| Compound | Symmetry | Case | measured | Functional | Remark | Surface energy [J/m²] |
|---|---|---|---|---|---|---|
| (010)-oriented Ga<sub>4</sub>AlAs<sub>5</sub> surface | Cm, monoclinic | 8.1 Å thick | - | r2SCAN meta-GGA | - | 0.7 |
| (001)-oriented Sr<sub>2</sub>Au surface | Pnnm, orthorhombic | 6.7 Å thick | - | r2SCAN+SOC | - | 0.6 |
| (110)-oriented Hf<sub>2</sub>NbGa surface | P4/mmm, tetragonal | 7.3 Å thick | - | HSE06 hybrid DFT | doubtful: it includes the strain energy of another functional's geometry | 1.9 |
| (001)-oriented FePt<sub>2</sub> surface | I4<sub>1</sub>/amd, tetragonal | 17.2 Å thick | - | PET-OMat-S (machine-learned potential) | - | 2.3 |
| (010)-oriented TaNbWSi<sub>6</sub> surface | Fmm2, orthorhombic | 8.0 Å thick | - | DFT (PBEsol) | - | 2.3 |
| AuInTe2 | I-42m | (001) surface, 20.7 Å film | - | HSEsol | doubtful: it includes the strain energy of another functional's geometry | 0.1 |
| (101)-oriented Y<sub>3</sub>Pd<sub>2</sub>Al surface | P4/mmm, tetragonal | 9.9 Å thick | - | PET-OMAD-S (machine-learned potential) | - | 1.4 |
| (001)-oriented Au<sub>3</sub>Cu<sub>2</sub> surface | C2/m, monoclinic | 13.4 Å thick | Cu0.4Au0.6 (alloy): mean surface energy 0.91 J/m² (1123 K) | BEEF-vdW | doubtful: it includes the strain energy of another functional's geometry | 1.0 |